DFT results

* CrB-type NbB in Cmcm: DFT (r2SCAN) λ⟨ω²⟩ 475.6 meV², logarithmic average phonon frequency ω$_{log}$ in r2SCAN, including any spin-orbit correction 35.0 meV
* D023-Ga$_3$Zr in I4/mmm: DFT (r2SCAN) λ⟨ω²⟩ 91 meV², logarithmic average phonon frequency ω$_{log}$ in r2SCAN, including any spin-orbit correction 15.9 meV
* WTa$_3$B$_4$ in Amm2: Eliashberg theory (on r²SCAN's linear response, with PBEsol's spin-orbit correction) λ⟨ω²⟩ 643 meV², logarithmic average phonon frequency ω$_{log}$ in r2SCAN, including any spin-orbit correction 27.3 meV
* InRu$_4$Zr$_3$ in R$\bar{3}$m: DFT (r2SCAN) λ⟨ω²⟩ 95.2 meV², logarithmic average phonon frequency ω$_{log}$ in r2SCAN, including any spin-orbit correction 17.6 meV